DFT results

Q: What does DFT-HSE06 give for In on Hf's site next to interstitial Cu in monoclinic HfO2 (space group P21/c) (in its lowest form at each charge) (remark: not checked against measurements)?
A: The change in defect formation energy at -1.5% volumetric strain under hydrostatic deformation, charge state 0 is 159 meV, the change in defect formation energy at +1.5% volumetric strain under hydrostatic deformation, charge state 0 is -170 meV, the E<sub>form</sub>(ε<sub>biax</sub> = -2%) − E<sub>form</sub>(ε<sub>biax</sub> = 0), (001) plane, q = 0 is 271 meV, the E<sub>form</sub>(ε<sub>biax</sub> = +2%) − E<sub>form</sub>(ε<sub>biax</sub> = 0), (001) plane, q = 0 is -295 meV, the ΔE<sub>f</sub> (q = 0) at -1% strain under uniaxial stress along [100] is 59 meV and the ΔE<sub>f</sub> (q = 0) at +1% strain under uniaxial stress along [100] is -61 meV.

Task: estimate the DFT-HSE06 result for Al on Si's site next to Si on C's site in 4H-SiC (space group P63mc) (in its lowest form at each charge) (remark: the pair may not be bound; not checked against measurements).
Answer: formation energy change ΔE<sub>form</sub> at the VBM for defect charge -1 and a -1.5% hydrostatic change in cell volume 408 meV, formation energy change ΔE<sub>form</sub> at the VBM for defect charge -1 and a +1.5% hydrostatic change in cell volume -401 meV, change in defect formation energy at -2% biaxial strain in the (001) plane for charge state -1, with the Fermi level at the VBM 968 meV, change in defect formation energy at +2% biaxial strain in the (001) plane for charge state -1, with the Fermi level at the VBM -1109 meV, formation energy relative to the unstrained crystal at -1% strain under [100] uniaxial stress, charge -1, Fermi energy at the valence band edge 135 meV and formation energy relative to the unstrained crystal at +1% strain under [100] uniaxial stress, charge -1, Fermi energy at the valence band edge -242 meV

Task: estimate the DFT-HSE06 result for bismuth replacing gallium (BiGa) in ZB gallium(III) arsenide (ground-state structure at each charge state q).
Answer: formation energy change ΔE<sub>form</sub> at the VBM for defect charge +1 and a -1.5% hydrostatic change in cell volume 148 meV, formation energy change ΔE<sub>form</sub> at the VBM for defect charge +1 and a +1.5% hydrostatic change in cell volume -142 meV, change in defect formation energy at -2% biaxial strain in the (001) plane for charge state +1, with the Fermi level at the VBM 300 meV, change in defect formation energy at +2% biaxial strain in the (001) plane for charge state +1, with the Fermi level at the VBM -88 meV, formation energy relative to the unstrained crystal at -1% strain under [110] uniaxial stress, charge +1, Fermi energy at the valence band edge 111 meV and formation energy relative to the unstrained crystal at +1% strain under [110] uniaxial stress, charge +1, Fermi energy at the valence band edge -24 meV

Q: What does DFT-HSE06 give for the gold-nitrogen pair (AuSi–NSi) in diamond cubic silicon (ground-state structure at each charge state q)?
A: The formation energy change ΔE<sub>form</sub> at the VBM for defect charge -1 and a -1.5% hydrostatic change in cell volume is -174 meV, the formation energy change ΔE<sub>form</sub> at the VBM for defect charge -1 and a +1.5% hydrostatic change in cell volume is 157 meV, the formation energy relative to the unstrained crystal at -2% biaxial strain in the (001) plane, most stable orientation, defect charge -1, Fermi energy at the valence band edge is -524 meV, the formation energy relative to the unstrained crystal at +2% biaxial strain in the (001) plane, most stable orientation, defect charge -1, Fermi energy at the valence band edge is -30 meV, the formation enthalpy change of the defect in charge state -1 with uniaxial loading along [110] to -1% strain, preferred orientation, Fermi energy at the valence-band edge is -223 meV and the formation enthalpy change of the defect in charge state -1 with uniaxial loading along [110] to +1% strain, preferred orientation, Fermi energy at the valence-band edge is -18 meV.

Q: What does DFT-HSE06 give for C on N's site next to P on Si's site in Si2N2O (space group Cmc21) (in its lowest form at each charge) (remark: the supercell may bias an open shell's anisotropy; not checked against measurements)?
A: The formation energy change ΔE<sub>form</sub> at the VBM for defect charge +1 and a -1.5% hydrostatic change in cell volume is -34 meV, the formation energy change ΔE<sub>form</sub> at the VBM for defect charge +1 and a +1.5% hydrostatic change in cell volume is 22 meV, the change in defect formation energy at -2% biaxial strain in the (001) plane for charge state +1, with the Fermi level at the VBM is -164 meV, the change in defect formation energy at +2% biaxial strain in the (001) plane for charge state +1, with the Fermi level at the VBM is 72 meV, the formation energy relative to the unstrained crystal at -1% strain under [100] uniaxial stress, charge +1, Fermi energy at the valence band edge is -53 meV and the formation energy relative to the unstrained crystal at +1% strain under [100] uniaxial stress, charge +1, Fermi energy at the valence band edge is 51 meV.